P_Si at the a-Ti0.50(Si,Ge)0.50/Si0.5Ge0.5 contact (sample 12, plane 2, site 2, neighbours: 2 Ge, 2 Si) / HSE06 + spin-orbit coupling / dopant segregation energy referenced to the bulk: -0.68 eV / electron Schottky barrier shift Δφ_Bn: -0.678 eV
Ga-for-Si substitution in layer 1 of wide a-Ti0.50Si0.50/Si interface sample 9 (site 5, NN: 2 Ti + 3 Si) / r2SCAN (VASP, unrelaxed, cutoff ev: 500, datasets: semicore) / dopant segregation energy referenced to the bulk: -1.01 eV / electron Schottky barrier shift Δφ_Bn: 0.061 eV
boron impurity occupying silicon site 1 in plane 3, surrounded by 4 Si, at an amorphous Ti0.50Si0.50 contact on silicon (sample 26) / r2SCAN (VASP, relaxed, k points: 4) / dopant segregation energy referenced to the bulk: -0.89 eV / electron Schottky barrier shift Δφ_Bn: 0.341 eV / dopant-induced volume change: -12.4 Å3